Calculated properties

When gaseous BeMe2 (name: dimethylberyllium) is calculated with binary-encounter-Bethe (BEB) theory on Hartree-Fock orbitals with an ωB97M-V threshold (remark: this method missed its lab check), the maximum total ionisation cross section by electron impact is 8.08 Å².

We ran G0W0@ωB97X-D3(BJ)//ωB97X-D3(BJ) on gaseous MgBr(NH2) (name: amidobromomagnesium) (remark: not checked against measurements) and found that its binding energy of occupied level 2, counted from the highest, with levels of like energy grouped is 10.6 eV, its binding energy of occupied level 3, counted from the highest, with levels of like energy grouped is 11.7 eV, its binding energy of occupied level 4, counted from the highest, with levels of like energy grouped is 13.0 eV, its binding energy of occupied level 5, counted from the highest, with levels of like energy grouped is 15.7 eV, its binding energy of occupied level 6, counted from the highest, with levels of like energy grouped is 23.2 eV and its binding energy of occupied level 7, counted from the highest, with levels of like energy grouped is 25.4 eV.

We ran rev-vdW-DF2 on the reaction TaH(NH2)Cp2* → TaHCp2* + NH2* on N-terminated ε-TaN(10-11) (remark: this method puts whole depositions too far uphill; an adsorbate's ring lies on the surface, and has nearly left its metal) and found that its reaction energy for separately adsorbed reactants and products is -1.23 eV.

When a W atom (in Cl3HOW; bonded to O and 3 Cl, and to 3 O of the surface) of the adsorbed product of the step O-WCl4* + H2O → O-WCl3(OH)* + HCl (earlier: WCl5 binds at O-H and loses Cl as HCl) on hydroxylated α-Al2O3(0001) (15.3 bridging OH/nm²) (coverage 0.73 × 10¹⁴ cm⁻²) is calculated with PBEsol ΔSCF on r²SCAN+rVV10 geometries (remark: not checked against measurements; the product may have lower forms; about the mean of a spin-split line; less sure for a transition metal in a compound), the tungsten 4f7/2 core-electron binding energy shift (ΔCEBE) from W bonded to 6 F in gaseous WF6 is -6.81 eV.

We ran r²SCAN on HSE06 geometries on the Si_Ge–As_Ge center in rutile GeO2 (charge 0, spin 1/2, about C2v symmetry, nucleus: O with 2 Ge at 1.87 to 1.90 Å and 1 As at 1.95 Å, 1.95 Å from the atom with the most spin, mean of 2 alike) (remark: this charge is never the stable one; in a test radical the isotropic part was over 25% off the all-electron value) and found that its isotropic part of the ¹⁷O hyperfine tensor is -105 MHz and its uniaxial hyperfine constant b of the oxygen-17 nucleus (A∥ = a + 2b) is -14.8 MHz.

When the Va_O–Lu_Hf center in monoclinic HfO2 (most favourable atomic arrangement for each defect charge) is calculated with HSE06 hybrid DFT (remark: not checked against measurements), the lowest principal value of the defect elastic dipole, q = -1, Fermi energy at the valence-band maximum (expansion positive) is 2.1 eV, the elastic dipole tensor, middle principal component, q = -1, EF at VBM, positive if the defect expands the lattice is 4.5 eV and the elastic dipole tensor, max. principal value (q = -1, EF at VBM, > 0 for expansion) is 9.0 eV.

We ran rev-vdW-DF2 on Al(CH3)F* on Al/Ru-terminated RuAl(110) (remark: some starts fell apart, so it may be short-lived) and found that its shortest Al-Ru distance (adsorbate Al, surface Ru) is 2.45 Å, its shortest adsorbate-surface Al-Al bond length is 2.89 Å, its shortest C-Ru distance (adsorbate C, surface Ru) is 2.37 Å, its intra-adsorbate Al–C bond length is 2.15 Å, its intra-adsorbate C–H bond length is 1.10 Å and its intra-adsorbate Al–F bond length is 1.67 Å.

We ran rev-vdW-DF2 on the band of the antisymmetric deformation of CH3 bonded to C (mixed with the C-O stretch of O bonded to C and Ir; 9 modes per cell) at the reacting site after the step Si-H* + Ir(acac)3 → Si-Ir(acac)2* + Hacac on Si(100)-(2×1) with the dangling bond of each dimer atom saturated by H (A_cell = 1.2 nm²) (remark: the product may have lower forms) and found that its harmonic vibrational frequency (intensity-weighted average) is 1416 cm⁻¹.

When aqueous Si-O bond cleavage of SiF3-OAl(OH)3⁻ (Al silicate cluster model) by H3PO4 (3 additional explicit H₂O, etchant at 1 mol L⁻¹, associative reaction path) is calculated with PBE0-D3(BJ)/SMD//B3LYP-D4 (remark: this method missed its lab check; in ωB97M-V/SMD it lies below a neighboring minimum, so is no barrier from that side; includes the metal's uptake of water; the metal may hold too few waters; forms with a further bridge, which can be much lower, were left out), the TS2 free energy referenced to the free reactants (H-transfer step, T = 25 °C) is 0.8 kJ mol⁻¹.

We ran HSE06 on r²SCAN+rVV10 geometries on an α-In2Se3-structured GaInSe2Te monolayer ordered Se-Ga-Te-In-Se from its bottom face (geometry optimized from a polar guess, CN 4 metal at the bottom and CN 6 metal at the top) (remark: not checked against measurements; rough, as the gap is nearly or fully closed; another form is lower than the polar one) and found that its vertical 2D polarization (up is positive) is -10.30 pC/m and its ΔV (vacuum above minus vacuum below) is -1.163 V.

When H_Sb in cubic AlSb (charge state 0, off-center H resembling a vacancy-interstitial pair, defect density 1e20 cm⁻³) is calculated with r²SCAN + T-matrix and Boltzmann transport (remark: this method missed its lab check; rough, as an atom is too loosely held to be harmonic), the mean defect scattering rate of 0.5 THz phonons is 1.2 ns⁻¹, the mean defect scattering rate of 1 THz phonons is 35 ns⁻¹, the mean defect scattering rate of 1.5 THz phonons is 130 ns⁻¹, the mean defect scattering rate of 2 THz phonons is 94 ns⁻¹ and the mean defect scattering rate of 3 THz phonons is 100 ns⁻¹.

When [VOF3(OH)]2− in water (distorted trigonal bipyramidal, doublet) is calculated with ωB97M-V/SMD//B3LYP-D4 with no outer waters, the smallest V–F Wiberg bond index (WBI) is 0.44, the largest Wiberg index of any bond between vanadium and fluorine is 0.47, the Wiberg bond index for V–O(oxido) is 1.79 and the V-OH bond order (Wiberg) is 0.61.

We ran r²SCAN+rVV10 on the reaction HBr(g) → Br(surface) + 1/2 H2(g) on initially bare InP(110), after adsorbing 16.3 Br per nm² (1.47 nm² cell) (remark: this method missed its lab check on metals; a lower structure may exist; a rebuilt layer, which a real surface needn't reach) and found that its cumulative average reaction energy up to this coverage, starting from zero is -0.78 eV.

We ran r²SCAN+rVV10 on r²SCAN geometries on an extra W atom in borosilicate glass with four B to 15 Si (charge +1, Fermi level at mid-gap, mean over cells' lowest sites) (remark: not checked against measurements; the glass is a bond-switching model) and found that its dissolution energy relative to bulk W is 5.82 eV and its E_sol vs. isolated W atom is -2.53 eV.

When H2O2 cleavage of the Si–N bond in Si(NH2)3–N(SiH3)2 (Si3N4 cluster model) in aqueous solution, without O–O bond scission (3 additional explicit H₂O, etchant at 1 mol L⁻¹, associative reaction path) is calculated with ωB97M-V/C-PCM//B3LYP-D4 (remark: this method missed its lab check; the change with temperature is unreliable; probably overstates the barrier, as another protonated group would leave first; rough, as its top isn't a saddle; ωB97M-V's Si-N barriers are far below those from measured etch rates), the base-10 logarithm of the per-bond Eyring rate in s⁻¹ at 80 °C and an etchant concentration of 1 mol L⁻¹ is 0.5.

We ran rev-vdW-DF2//r²SCAN+rVV10 on the etch step (*N)2(*NH)ZrF + HCl(g) → (*N)2ZrClF···*NH2 (HCl adding across the Zr-N back bond (to *NH); Zr in place of the reacting Si atom; the site also has a dative bond to *NH) on (0001) face of beta-Si3N4 carrying 6.0 NH2 and 6.0 NH groups per square nanometer (1.50 nm² slab model) (remark: not checked against measurements) and found that its reaction energy ΔEr (product relative to isolated reactants) is -1.39 eV.

We ran r²SCAN+rVV10//rev-vdW-DF2 on the reaction CH3CH2I* → CH3CHI* + H* on Mo(110) precovered with 2.3 acac per nm² (1.75 nm² cell, acac: acetylacetonate) (remark: the same calculation in rev-vdW-DF2 missed its lab check on clean surfaces' barriers; the layer has a lower arrangement that the search missed; the clean surface's value is doubtful; the clean surface's cell may differ in width) and found that its difference in gas-referenced transition-state energy between the covered and clean surfaces (covered − clean) is 1.13 eV.

When the etch step NF3(g) → 2 F (each on 1 Ti) + NF (on 1 O), with the surface's Ti-O parted (NF3 breaking its N-F bond) on clean TiO2(110) (rutile) (A = 1.15 nm² per surface cell) is calculated with transition-state theory on ωB97M-V//r²SCAN+rVV10 (remark: not checked against measurements; sensitive to the slab's thickness), the log10 of the gas-surface reaction rate per open site in s⁻¹ at 1 Torr and 25 °C, gas phase as the initial state is -9.2, the log10 of the gas-surface reaction rate per open site in s⁻¹ at 1 Torr and 250 °C, gas phase as the initial state is -4.5, the log10 of the gas-surface reaction rate per open site in s⁻¹ at 1 Torr and 600 °C, gas phase as the initial state is -1.8, the log10 of the kinetic constant in s⁻¹ for the adsorbed molecule passing over the barrier at 25 °C is -5.4, the log10 of the kinetic constant in s⁻¹ for the adsorbed molecule passing over the barrier at 250 °C is 2.3 and the log10 of the kinetic constant in s⁻¹ for the adsorbed molecule passing over the barrier at 600 °C is 6.4.

We ran RPBE on F diffusion along the coincidence interface of W(001) with TiN(001) (periodic interface cell with 8:9 surface cells, 45° between the lattices, TiN strain -0.2% × -0.2%) (remark: the same calculation in r2SCAN missed its lab check; an idealized interface) and found that its segregation energy from the energetically most favorable site in bulk tungsten (negative if exothermic) is -4.84 eV.

When an ordered monolayer of C6H6O (R-OH → RO* + ½ H2, R = phenyl) on pristine (111) facet of Ag (Γ = 3.47 molecules nm⁻², 1/cell) is calculated with r²SCAN+rVV10 on rev-vdW-DF2 geometries (remark: this kind of calculation missed its lab check; such changes were mostly too negative), the WF shift vs. uncoated substrate is 0.03 eV.

When gaseous SiMe2(OSiH3) (name: dimethyl(siloxo)silicon) is calculated with binary-encounter-Bethe (BEB) theory on G0W0 levels//ωB97X-D3(BJ) (remark: not checked against measurements), the ionization rate constant Kiz for Maxwellian electrons at Te = 2 eV is 5.1e-16 m³/s, the ionization rate constant Kiz for Maxwellian electrons at Te = 3 eV is 3.6e-15 m³/s, the ionization rate constant Kiz for Maxwellian electrons at Te = 5 eV is 2.2e-14 m³/s and the ionization rate constant Kiz for Maxwellian electrons at Te = 10 eV is 1.1e-13 m³/s.

We ran r2SCAN meta-GGA on diffusion of H along the Cu(111)–Ti(0001) coincidence boundary (domain matching at 4:3 surface unit cells, 30° twist, Ti carrying strains of -0.6% and -0.6%) (remark: this method missed its lab check; an idealized interface; the defect probably lies lower away from the interface) and found that its Ea along [-101], with any defect formation energy included is 0.38 eV, its Ea along [1-21], with any defect formation energy included is 0.38 eV, its minimum activation energy over directions, referenced to bulk diffusion is 0.02 eV and its Ea,gb(min) − Ea,bulk + ΔE_seg is -0.70 eV.

We ran r2SCAN meta-GGA on an O atom (bonded to 3 Ga; 2.73 Å from the defect) at interstitial H (charge -1; as H on metal; nearest metals Ga at 1.6 Å, Zn at 1.7 Å, Zn at 2.7 Å, Ga at 2.7 Å and Ga at 3.2 Å) in Ga-Zn-O in the amorphous phase (Ga:Zn at. ratio 1:1) (remark: not checked against measurements; a learned potential made the glass; usually not the lowest form at this charge; includes a lasting rearrangement of the glass; without the cell's charged background, about 0.2 eV higher per unit of positive charge; with the core hole its sign may differ) and found that its initial-state oxygen 1s core-electron binding energy minus its mean value in the film without defects is 0.67 eV and its O 1s BE shift (initial state only, same atom, defective minus pristine) is -0.12 eV.

We ran CCSD(T)//ωB97X-D3(BJ) on dissociative ionization of gaseous ZrF4(C2H4) to ZrF4⁺ + C2H4 + 2e⁻ by electron impact (remark: not checked against measurements) and found that its minimum energy thermochemically required for the reaction at 0 K is 14.44 eV.